## amorphous In-Zn mixed oxide with a molar In-to-Zn ratio of 1:2, Zn atom (bonded to 4 O at 1.91 to 2.28 Å), defect-free quenched configuration #1
r2SCAN with semicore states results
remark: such values missed their lab check; a learned potential made the glass
C_Q (e²qQ/h) of ⁶⁷Zn: 53.6 MHz